{"formula": "Si(001)-2x1:H", "case": "reaction SiCl2(g) + H* → SiHCl2* (insertion in a surface bond) at a surface Si atom, cell cross-section 2.36 nm² parallel to the surface", "xc": "r²SCAN+rVV10", "transition-state interatomic distance of the Si–Si bond made in the reaction [Å]": 2.34, "transition-state interatomic distance of the Si–H bond made in the reaction [Å]": 1.64, "transition-state interatomic distance of the Si–H bond broken in the reaction [Å]": 1.91, "lower bound on the TS imaginary frequency [cm-1]": 420}
{"formula": "clean Si0.5Ge0.5(001)-2×1, strained to the lattice of Si (−2.0%)", "case": "reaction Si2H6(g) → Si2H5* + H* (dissociative adsorption) at the two atoms of one dimer (bare Si and bare Si), 2.36 nm² cell", "xc": "r²SCAN+rVV10", "remark": "one random arrangement of the alloy", "transition-state interatomic distance of the Si–Si bond made in the reaction [Å]": 2.91, "transition-state interatomic distance of the H–Si bond made in the reaction [Å]": 1.63, "transition-state interatomic distance of the Si–H bond broken in the reaction [Å]": 1.68, "lower bound on the TS imaginary frequency [cm-1]": 142}